Relaxed structures from a DFT study of Si on P's site at the Al core of the 30° Shockley partial in AlP (F-43m)

They can include metastable forms and reference structures, such as a clean host or a free molecule. Learned potentials proposed many of the starting structures, and made any amorphous part.

The defect in the dipole's cell (Al288P287Si, net moment 1 μB), relaxed in r2SCAN:
576
Lattice="20.7067 -18.9869 0.9243 19.6401 18.9869 -0.847 0 0 15.4947" pbc="T T T"
P 12.071 9.07 -0.357
Al 27.741 9.87 -0.305
P 16.6 5.922 -0.199
P 23.319 5.915 -0.169
Al 18.841 6.705 -0.167
Al 25.545 6.706 -0.219
P 18.815 9.074 -0.182
P 25.518 9.074 -0.227
Al 14.318 9.868 -0.248
Al 21.052 9.86 -0.177
P 14.346 12.244 -0.228
Al 16.593 13.028 -0.152
Al 23.285 13.019 -0.174
P 21.158 2.753 -0.087
Al 23.385 3.545 -0.109
Al 16.668 3.556 -0.133
P 21.056 12.231 -0.144
P 16.671 15.402 -0.063
P 23.311 15.39 -0.101
Al 14.695 0.402 0.038
Al 21.279 0.384 0.031
Al 18.915 16.206 -0.044
P 12.533 -0.446 0.127
Al 25.931 -2.767 0.223
Al 12.556 -2.82 0.272
P 28.297 -6.704 0.366
Al 10.36 -6.079 0.448
P 30.559 -3.477 0.388
Al 30.548 -5.871 0.453
P 10.397 -3.754 0.452
P 8.102 -6.761 0.57
Al 5.884 -2.794 0.682
Al 32.829 -2.732 0.784
P 5.933 -0.411 0.815
Al 3.776 0.429 0.919
P 39.802 -0.404 1.018
Al 37.578 0.396 1.077
P 33 -0.364 1.156
P 4.089 2.784 1.158
Al 6.364 3.555 1.223
P 6.421 5.926 1.324
Al 33.312 3.622 1.416
P 33.351 5.983 1.454
Al 8.683 6.69 1.498
P 9.254 -0.593 1.612
P 11.031 2.713 1.607
P 31.086 2.919 1.57
Al 28.883 6.759 1.601
P 28.87 9.118 1.615
Al 10.945 9.897 1.553
Al 13.271 3.544 1.722
P 13.218 5.912 1.65
P 26.67 5.935 1.712
Al 15.464 6.706 1.726
P 15.45 9.078 1.701
Al 24.401 9.859 1.718
P 24.398 12.227 1.747
P 17.797 2.758 1.826
P 24.507 2.759 1.833
Al 20.032 3.546 1.839
Al 26.724 3.564 1.775
P 19.966 5.915 1.777
Al 22.199 6.702 1.768
P 22.171 9.072 1.756
Al 17.693 9.864 1.753
P 17.711 12.237 1.786
Al 19.949 13.028 1.802
P 29.003 -0.419 1.864
Al 24.641 0.388 1.947
P 20.007 15.401 1.885
Al 22.241 16.206 1.863
P 15.722 -0.401 2.028
P 22.418 -0.407 1.973
Al 11.36 0.385 1.981
Al 17.944 0.394 1.983
P 18.091 -16.216 2.122
Al 20.325 -15.416 2.085
P 20.32 -3.561 2.105
Al 15.851 -2.77 2.132
Al 22.554 -2.775 2.111
P 20.392 -13.044 2.164
Al 22.634 -12.253 2.172
Al 15.94 -12.234 2.223
P 15.942 -9.867 2.248
P 22.656 -9.881 2.2
Al 18.175 -9.084 2.203
Al 24.903 -9.094 2.242
P 18.151 -6.715 2.187
P 24.893 -6.721 2.215
Al 20.386 -5.93 2.171
P 13.633 -3.572 2.23
P 27.091 -3.557 2.193
Al 29.338 -2.742 2.239
Al 31.064 0.641 2.164
Al 13.676 -5.944 2.268
Al 27.141 -5.928 2.279
Al 9.226 -2.898 2.303
P 29.41 -9.91 2.38
Al 11.469 -9.108 2.377
P 11.455 -6.747 2.409
P 31.67 -6.701 2.427
Al 6.983 -5.98 2.518
Al 33.928 -5.938 2.624
P 7.001 -3.615 2.568
Al 7.244 0.398 2.623
P 33.984 -3.563 2.71
Al 36.252 -2.785 2.8
P 2.747 -0.404 2.865
Al 0.533 0.404 2.917
P 36.462 -0.413 2.994
Al 34.241 0.365 3.085
P 7.545 2.718 3.144
P 34.391 2.758 3.313
Al 32.238 6.75 3.411
Al 9.826 3.464 3.48
Al 30.03 3.678 3.546
P 9.82 5.857 3.463
P 29.994 6.028 3.532
P 12.068 9.077 3.512
Al 12.066 6.691 3.564
P 25.525 9.087 3.646
Al 14.317 9.869 3.627
Al 27.752 9.882 3.567
P 14.339 12.246 3.65
P 14.408 2.748 3.696
P 27.852 2.761 3.694
Al 16.656 3.543 3.745
P 16.595 5.912 3.676
P 23.325 5.92 3.704
Al 18.838 6.701 3.708
Al 25.551 6.718 3.651
P 18.818 9.072 3.691
Al 21.055 9.863 3.696
P 21.069 12.237 3.727
Al 16.588 13.028 3.724
Al 23.302 13.03 3.699
Al 27.962 0.372 3.835
P 21.162 2.757 3.785
Al 23.387 3.549 3.762
P 16.647 15.402 3.813
P 23.363 15.408 3.769
Al 18.893 16.203 3.831
P 19.087 -0.404 3.914
P 25.74 -0.407 3.91
Al 14.54 0.39 3.932
Al 21.305 0.389 3.9
P 21.433 -16.21 4.016
Al 23.68 -15.412 4.026
Al 19.199 -2.772 4.033
P 12.279 -0.411 4.047
Al 16.974 -15.422 4.072
P 17.04 -13.045 4.144
P 23.753 -13.04 4.112
Al 19.274 -12.251 4.108
P 19.29 -9.878 4.137
Al 21.53 -9.09 4.134
P 21.512 -6.718 4.115
Al 17.033 -5.933 4.126
Al 23.756 -5.935 4.139
P 16.976 -3.565 4.065
P 23.695 -3.564 4.065
Al 25.937 -2.772 4.099
Al 26.004 -12.253 4.176
P 26.036 -9.877 4.192
Al 14.828 -9.091 4.197
P 14.806 -6.725 4.189
P 28.3 -6.699 4.242
P 30.574 -3.462 4.23
Al 12.492 -2.776 4.151
P 12.602 -9.882 4.283
Al 28.289 -9.086 4.294
Al 10.306 -5.918 4.329
Al 30.549 -5.865 4.332
P 10.258 -3.511 4.341
P 8.096 -6.738 4.444
Al 5.961 -2.791 4.549
P 6.227 -0.414 4.64
Al 32.865 -2.76 4.654
Al 3.96 0.397 4.764
Al 31.122 0.641 4.767
P 39.749 -0.407 4.905
Al 37.534 0.396 4.968
P 4.121 2.766 5.022
P 33.191 -0.429 5.057
Al 6.384 3.544 5.079
P 6.43 5.919 5.186
Al 33.339 3.624 5.274
P 33.361 5.985 5.329
Al 8.687 6.689 5.366
Al 10.945 9.9 5.426
P 10.985 2.682 5.506
P 31.132 2.899 5.461
P 13.206 5.892 5.522
Al 28.88 6.763 5.483
P 28.869 9.121 5.492
Al 13.247 3.518 5.604
Al 26.721 3.563 5.614
P 26.668 5.935 5.579
Al 15.456 6.695 5.598
Al 22.2 6.701 5.64
P 15.447 9.069 5.571
P 22.169 9.07 5.63
Al 17.692 9.859 5.624
Al 24.4 9.855 5.592
P 24.392 12.223 5.625
P 17.801 2.759 5.697
P 24.505 2.758 5.702
Al 20.035 3.546 5.71
P 19.966 5.915 5.65
P 17.714 12.232 5.653
Al 19.952 13.026 5.67
P 20.017 15.4 5.742
Al 22.249 16.21 5.718
P 15.739 -0.407 5.84
P 29.184 -0.353 5.771
Al 17.955 0.394 5.825
Al 24.629 0.388 5.831
P 22.409 -0.408 5.857
P 18.079 -16.215 5.995
Al 20.316 -15.414 5.96
P 20.389 -13.041 6.037
Al 22.63 -12.245 6.047
Al 20.386 -5.93 6.047
P 20.319 -3.561 5.982
Al 15.851 -2.774 5.989
Al 22.553 -2.776 5.982
Al 15.946 -12.231 6.095
P 15.944 -9.864 6.127
P 22.658 -9.873 6.074
Al 18.177 -9.083 6.079
Al 24.906 -9.086 6.119
P 18.151 -6.714 6.067
P 24.902 -6.712 6.089
Al 13.68 -5.949 6.125
P 13.635 -3.581 6.062
P 27.117 -3.536 6.06
Al 29.369 -2.706 6.096
Al 11.236 0.374 6.066
Al 11.468 -9.112 6.217
P 11.457 -6.752 6.213
Al 27.152 -5.914 6.159
P 29.411 -9.91 6.252
P 31.666 -6.697 6.302
Al 6.978 -5.99 6.404
Al 9.197 -2.893 6.405
Al 33.926 -5.941 6.51
P 6.978 -3.63 6.482
P 33.974 -3.565 6.608
Al 36.242 -2.782 6.686
P 2.774 -0.398 6.668
Al 0.555 0.405 6.747
Al 7.118 0.419 6.712
P 36.434 -0.407 6.909
Al 34.222 0.419 7.007
P 7.505 2.753 7.039
P 9.206 -0.584 7.083
P 34.401 2.789 7.195
P 9.812 5.867 7.338
Al 32.236 6.762 7.279
Al 9.802 3.481 7.367
Al 30.01 3.632 7.396
P 30.004 5.994 7.401
Al 12.064 6.688 7.433
P 12.072 9.067 7.376
Al 27.741 9.87 7.442
P 16.599 5.922 7.549
Al 25.546 6.705 7.523
P 25.518 9.073 7.519
Al 14.319 9.864 7.498
P 14.349 12.238 7.522
P 14.43 2.755 7.566
P 27.824 2.797 7.559
Al 23.386 3.545 7.634
Al 16.667 3.556 7.615
P 23.319 5.915 7.578
Al 18.84 6.705 7.58
P 18.815 9.074 7.565
Al 21.051 9.86 7.57
P 21.055 12.231 7.603
Al 16.597 13.025 7.593
Al 23.285 13.019 7.573
P 23.311 15.39 7.646
Al 27.996 0.438 7.657
P 21.158 2.754 7.659
P 16.682 15.398 7.67
Al 18.923 16.204 7.696
P 19.053 -0.401 7.793
P 25.783 -0.398 7.764
Al 14.694 0.401 7.786
Al 21.281 0.385 7.778
P 21.441 -16.21 7.879
Al 23.689 -15.413 7.886
P 16.96 -3.557 7.94
P 23.696 -3.559 7.931
Al 19.19 -2.769 7.907
P 12.532 -0.446 7.874
Al 16.989 -15.414 7.953
P 17.045 -13.039 8.02
P 23.756 -13.042 7.976
Al 26.009 -12.263 8.043
Al 19.278 -12.248 7.984
P 19.294 -9.876 8.011
Al 21.533 -9.088 8.009
P 21.517 -6.717 7.988
Al 17.023 -5.928 8.001
Al 23.76 -5.93 8.013
Al 12.556 -2.82 8.02
Al 25.939 -2.769 7.962
P 26.037 -9.885 8.064
Al 14.818 -9.084 8.07
P 14.791 -6.715 8.065
P 28.297 -6.703 8.118
P 30.549 -3.466 8.082
P 12.583 -9.858 8.156
Al 28.289 -9.089 8.17
Al 10.36 -6.079 8.195
Al 30.546 -5.866 8.216
P 10.397 -3.754 8.2
P 8.101 -6.761 8.318
Al 5.884 -2.794 8.429
Al 32.822 -2.764 8.548
P 5.933 -0.411 8.562
Al 3.776 0.429 8.666
P 39.814 -0.406 8.768
Al 37.595 0.396 8.828
P 33.041 -0.386 8.912
P 4.088 2.783 8.905
Al 6.364 3.553 8.97
P 6.42 5.922 9.071
Al 33.341 3.631 9.155
P 33.355 5.988 9.198
Al 8.681 6.687 9.245
P 31.106 2.928 9.345
Al 28.88 6.763 9.345
Al 10.95 9.887 9.289
P 9.254 -0.593 9.359
P 11.03 2.713 9.354
P 13.216 5.914 9.395
P 15.448 9.078 9.449
P 28.869 9.12 9.363
Al 13.27 3.545 9.469
Al 26.717 3.564 9.508
P 19.964 5.915 9.525
P 26.669 5.935 9.455
Al 15.463 6.707 9.473
Al 22.198 6.702 9.514
P 22.17 9.072 9.503
Al 17.691 9.864 9.501
Al 24.4 9.858 9.464
P 17.71 12.237 9.534
P 24.397 12.227 9.494
Al 19.948 13.027 9.55
P 29.02 -0.391 9.641
P 17.796 2.759 9.573
P 24.505 2.757 9.576
Al 20.031 3.546 9.584
P 20.007 15.401 9.631
Al 22.241 16.205 9.61
P 22.423 -0.408 9.717
Al 11.359 0.385 9.728
Al 17.943 0.394 9.729
Al 24.647 0.387 9.688
Al 31.093 0.634 9.733
Al 20.331 -15.415 9.832
P 15.721 -0.4 9.776
P 18.098 -16.215 9.868
P 20.393 -13.043 9.911
Al 22.635 -12.253 9.92
P 22.656 -9.88 9.947
P 18.152 -6.714 9.934
Al 20.388 -5.929 9.918
P 20.326 -3.56 9.85
P 27.082 -3.549 9.92
Al 15.851 -2.769 9.88
Al 22.563 -2.776 9.855
Al 15.946 -12.231 9.968
P 15.944 -9.865 9.995
Al 18.177 -9.083 9.95
Al 24.902 -9.093 9.991
P 24.895 -6.72 9.962
Al 13.676 -5.943 10.015
Al 27.146 -5.922 10.037
P 13.634 -3.572 9.978
Al 29.345 -2.745 9.984
P 29.41 -9.916 10.128
Al 11.469 -9.107 10.123
Al 9.226 -2.898 10.051
P 11.455 -6.746 10.156
P 31.676 -6.729 10.164
Al 6.982 -5.979 10.265
P 7 -3.614 10.316
Al 33.922 -5.939 10.372
Al 7.243 0.397 10.371
P 34.02 -3.566 10.451
Al 36.269 -2.796 10.534
P 2.751 -0.406 10.614
P 36.474 -0.419 10.743
Al 0.538 0.403 10.668
Al 34.275 0.395 10.829
P 7.544 2.717 10.891
P 34.411 2.778 11.056
Al 9.826 3.463 11.227
P 9.819 5.854 11.21
Al 32.242 6.751 11.157
Al 29.998 3.692 11.293
P 29.993 6.034 11.278
Al 12.065 6.691 11.311
P 12.066 9.073 11.259
Al 27.749 9.886 11.313
P 14.406 2.751 11.444
P 27.83 2.777 11.443
P 16.594 5.913 11.424
P 23.323 5.92 11.45
Al 25.548 6.718 11.396
P 18.816 9.073 11.439
P 25.524 9.086 11.392
Al 14.313 9.871 11.375
Al 21.054 9.863 11.444
P 14.337 12.247 11.399
Al 23.3 13.03 11.447
P 21.16 2.756 11.53
Al 16.655 3.544 11.492
Al 23.384 3.549 11.506
Al 18.836 6.702 11.455
P 21.067 12.237 11.476
Al 16.584 13.029 11.472
P 23.36 15.408 11.518
Al 21.303 0.388 11.642
Al 27.937 0.396 11.596
P 16.651 15.402 11.561
Al 18.895 16.2 11.579
P 19.086 -0.405 11.659
P 25.734 -0.411 11.656
Al 14.539 0.392 11.68
P 21.433 -16.211 11.765
Al 16.995 -15.412 11.82
Al 23.68 -15.415 11.774
P 16.978 -3.565 11.811
P 23.697 -3.564 11.812
Al 19.203 -2.773 11.779
Al 25.946 -2.78 11.844
P 12.278 -0.41 11.794
P 17.045 -13.038 11.892
P 23.749 -13.045 11.86
Al 25.999 -12.261 11.923
Al 19.279 -12.248 11.856
P 19.291 -9.875 11.884
P 26.028 -9.89 11.939
Al 14.828 -9.09 11.944
Al 21.531 -9.088 11.881
P 14.807 -6.725 11.936
P 21.513 -6.718 11.862
Al 17.034 -5.933 11.873
Al 23.758 -5.935 11.886
Al 12.492 -2.775 11.898
P 12.602 -9.882 12.03
Al 28.277 -9.095 12.04
P 28.293 -6.725 11.988
Si 30.583 -3.456 11.96
Al 10.306 -5.918 12.077
Al 30.55 -5.87 12.075
P 10.258 -3.511 12.089
P 8.095 -6.736 12.191
Al 5.959 -2.791 12.297
Al 32.864 -2.766 12.395
P 6.228 -0.415 12.388
Al 3.961 0.395 12.513
P 39.75 -0.408 12.653
Al 37.537 0.398 12.719
Al 31.088 0.621 12.716
P 33.178 -0.396 12.767
P 4.12 2.764 12.77
Al 6.383 3.542 12.827
P 6.429 5.915 12.933
Al 33.349 3.624 13.02
P 33.357 5.983 13.077
Al 8.686 6.688 13.113
P 31.123 2.907 13.19
Al 28.874 6.771 13.231
P 28.867 9.126 13.237
Al 10.948 9.892 13.181
P 10.985 2.683 13.255
P 13.204 5.896 13.273
P 26.664 5.94 13.327
Al 15.454 6.697 13.346
P 15.445 9.071 13.32
Al 24.399 9.854 13.339
P 17.801 2.759 13.444
P 24.495 2.758 13.449
Al 13.246 3.521 13.353
Al 26.706 3.57 13.373
P 19.966 5.914 13.397
Al 22.2 6.701 13.387
P 22.169 9.07 13.377
Al 17.689 9.861 13.373
P 17.711 12.234 13.403
P 24.392 12.222 13.373
Al 19.949 13.027 13.419
P 29.125 -0.359 13.535
Al 20.035 3.546 13.457
P 20.011 15.401 13.496
Al 22.245 16.21 13.468
P 15.739 -0.407 13.586
P 22.4 -0.411 13.601
Al 17.956 0.393 13.571
Al 24.615 0.387 13.576
P 18.082 -16.213 13.746
Al 20.319 -15.413 13.71
P 20.321 -3.562 13.73
Al 15.852 -2.774 13.736
Al 22.557 -2.778 13.731
P 20.388 -13.041 13.786
Al 15.946 -12.232 13.844
Al 22.629 -12.246 13.795
P 22.656 -9.875 13.821
Al 18.176 -9.084 13.827
P 18.15 -6.715 13.814
P 24.9 -6.714 13.837
Al 20.386 -5.931 13.794
P 13.635 -3.581 13.809
P 27.092 -3.537 13.827
Al 11.237 0.375 13.813
P 15.943 -9.865 13.875
Al 24.903 -9.088 13.865
Al 13.68 -5.949 13.872
Al 27.153 -5.914 13.894
Al 29.361 -2.738 13.858
P 29.411 -9.916 13.998
Al 11.468 -9.112 13.965
P 11.457 -6.752 13.96
P 31.672 -6.723 14.054
Al 6.977 -5.99 14.152
P 6.977 -3.629 14.23
Al 9.197 -2.893 14.153
Al 33.915 -5.929 14.254
P 33.994 -3.55 14.358
Al 36.246 -2.781 14.439
P 2.773 -0.398 14.417
Al 0.554 0.404 14.496
Al 7.119 0.418 14.461
P 36.413 -0.402 14.646
P 9.207 -0.584 14.831
Al 34.197 0.437 14.763
P 7.505 2.753 14.788
P 34.395 2.801 14.949
Al 32.233 6.759 15.032
Al 9.802 3.482 15.116
Al 29.994 3.638 15.149
P 9.812 5.868 15.087
P 29.999 5.999 15.14
Al 12.064 6.69 15.188
P 14.431 2.755 15.314
P 27.81 2.799 15.312
Al 27.96 0.438 15.424
P 19.051 -0.402 15.54
P 25.754 -0.398 15.509
P 21.44 -16.211 15.63
Al 23.689 -15.414 15.634
Al 16.986 -15.411 15.702
P 23.755 -13.043 15.724
Al 19.277 -12.248 15.732
P 21.515 -6.718 15.737
Al 17.023 -5.929 15.749
P 16.96 -3.558 15.687
P 23.69 -3.561 15.69
Al 19.189 -2.77 15.654
P 17.044 -13.038 15.768
Al 26.008 -12.263 15.789
P 19.293 -9.876 15.759
P 26.037 -9.885 15.81
Al 14.817 -9.085 15.819
Al 21.532 -9.089 15.756
P 14.791 -6.715 15.813
Al 23.758 -5.932 15.758
P 12.582 -9.86 15.904
Al 28.289 -9.09 15.91
